DFT results

Crystal & Symmetry & System & Method & Remark & Result \\
\hline
NbFeSb & No. 216 & under biaxial strain of -3% in the (001) plane & r²SCAN & without LO-TO splitting & maximum zone-center phonon frequency (no LO-TO splitting) 288 1/cm \\
WRhCu₂ & No. 123 & - & PET-MAD-S 1.6 (machine-learned potential) & - & lowest q = 0 optical phonon frequency ν_opt (minus sign if imaginary) 113.0 1/cm \\